At the r²SCAN on r²SCAN+rVV10 geometries level, an O vacancy at the 180° domain wall on (100) in tetragonal BaTiO3 (under SrTiO3 epitaxial constraint on a and b, charge state +2, defect at (0.5, 0.5, 0) in paraelectric-cell coordinates, wall area per defect 65 Å²) (remark: not checked against measurements; the defect partly reverses its neighbours; uncorrected for its images' field, which can attract the wall) shows a binding energy to the wall (positive if they attract) of 0.033 eV and a size of its energy difference between the two domains of 0.001 eV.

At the LAK with a full core hole on r²SCAN geometries level, an O atom (neighbours Zn at 1.95 Å (which has 4 O), Zn at 2.00 Å (5 O), In at 2.08 Å (5 O), Zn at 2.39 Å (5 O)) in amorphous In-Ga-Zn oxide (In:Ga:Zn = 3:1:2) (defect-free, quenched sample 1, 1 eV broadening, energy scale calibrated to ZnO's measured peak) (remark: not checked against measurements; a learned potential made the glass) shows a peak cross-section of the O K-edge absorption (1st of 4 peaks) of 0.81 Mb, a peak cross-section of the O K-edge absorption (2nd of 4 peaks) of 0.76 Mb, a peak cross-section of the O K-edge absorption (3rd of 4 peaks) of 0.53 Mb and a peak cross-section of the O K-edge absorption (4th of 4 peaks) of 0.58 Mb.

According to PBEsol + harmonic transition-state theory on rescaled r²SCAN geometries and vibrations, S migration by the interstitial mechanism in Mo (Im-3m) (remark: not checked against measurements; the barrier differs much at the rougher settings that chose the path; most of the impurity would be trapped at vacancies, so a measured diffusivity would be lower) has a log10 of the diffusivity in m²/s (100 °C) of -10.7, a log10 of the diffusivity in m²/s (400 °C) of -9.2, a log10 of the diffusivity in m²/s (800 °C) of -8.5, an activation energy of diffusion (Arrhenius slope at 400 °C) of 0.24 eV and a log10 of the diffusion prefactor D0 in m²/s (400 °C) of -7.4.

At the r2SCAN meta-GGA level, the (10-13)[1-210] symmetric tilt grain boundary of hcp Os (remark: this method missed its lab check) shows a grain boundary energy of 0.932 J/m² and an excess volume per area of 0.12 Å.

According to TASK, YCo2Si2 (I4/mmm) (remark: not checked against measurements) has a Fermi surface area summed over both spins of 21.1 Å⁻², a mean Fermi velocity of 5.25 ×10⁵ m/s and a density of states at the Fermi level of 0.414 states/(eV atom).

According to RPBE-D3//r²SCAN+rVV10, W(NtBu)2(NMe2)2 adsorbed on Si(100)-(2×1), with one OH and one H on each dimer, and every OH on the same side of the row (not dissociated, surface concentration 0.42E14 cm-2) (remark: not checked against measurements) has an adsorption energy (negative if bound) of -0.89 eV.

At the harmonic transition-state theory on r²SCAN+rVV10//rev-vdW-DF2 level, the reaction AlH(CH3)2* + TiI4* → AlH(CH3)2I* + TiI3* on Al-terminated γ-TiAl(110) (remark: the same calculation in rev-vdW-DF2 missed its lab check on barriers; an adsorbate has partly split; the energy of spin polarization is rev-vdW-DF2's; close to its periodic image, so may depend on the cell's size; only an estimate, as no saddle converged; the slab's lower magnetic state isn't used) shows a log10 of the backward rate constant in s⁻¹ (300 °C, per site at unit coverages) of -0.1.

At the r2SCAN meta-GGA level, an O atom (bonded to 3 Ga; 2.94 Å from the defect) at an O vacancy (charge 0; the missing O was bonded to 3 In and 1 Ga; nearest metals In at 1.5 Å, Ga at 1.8 Å, In at 2.6 Å, In at 2.7 Å and Ga at 3.2 Å) in reduced-density amorphous InGaZnO4 (ρ = 5.53 g cm⁻³) (remark: not checked against measurements; a learned potential made the glass; includes a lasting rearrangement of the glass; with the core hole its sign may differ) shows an initial-state O 1s binding-energy shift (relative to its element's mean in the defect-free film) of 0.09 eV and an initial-state O 1s binding-energy shift (relative to the same atom without the defect) of -0.06 eV.